DFT results

Pt(acac)2(g) + CH3(g) → Pt(CH3C(O)CHC(CH2)O)(acac)(g) + CH4(g), acac: acetylacetonate by PW6B95-D3(BJ)//ωB97X-D3(BJ) (remark: the same calculation in ωB97M-V missed its lab check on transition metals' reaction enthalpies) => reaction enthalpy ΔHr (298 K) -52.6 kJ mol⁻¹
amorphous Ta2O5 with 4.7 OH per nm², O atom (in C9H21O3Ti; bonded to C and Ti; accepting an H bond from O; one of 3 alike) of the adsorbed product of the step O-H* + Ti(OiPr)4 → O-Ti(OiPr)3* + iPrOH, coverage 0.79 per nm² by PBEsol ΔSCF on r2SCAN+rVV10 geometries (remark: not checked against measurements; one small patch, and a learned potential made the glass; the surface is metastable, as it has a lower form; the product may have lower forms) => ΔBE of O 1s with respect to O bonded to C and Ti in isolated gas-phase titanium tetraisopropoxide -0.56 eV
amorphous InGaZnO4, O atom (bonded to 2 Ga and 1 Zn; 3.83 Å from the defect) at an O vacancy holding one H (charge -1; as H on metal; the missing O was bonded to 2 In, 1 Ga and 1 Zn; nearest metals In at 1.8 Å, Zn at 1.9 Å, Ga at 2.3 Å, In at 2.6 Å and Zn at 3.0 Å) by r2SCAN (remark: such values missed their lab check; a learned potential made the glass; it may ionize in a larger cell; metals trap two of the electrons, and in HSE06 such forms are almost never as stable as charge +1) => NQCC C_Q for ¹⁷O 5.68 MHz, asymmetry parameter of the nuclear quadrupole interaction 0.11
alpha-cristobalite SiO2 (101) surface carrying 4.9 × 10¹⁴ single silanols/cm², band of the Hf-O stretch of O bonded to Hf (one mode per cell) at the reacting site after the step O-HfCl3* + O → O-HfOCl2* + Cl (earlier: HfCl4 binds at O-H and loses Cl as HCl), 1.6 nm² cell by rev-vdW-DF2 (remark: not checked against measurements; the product may have lower forms) => per-cell infrared absorption intensity for light polarized normal to the surface 11 km/mol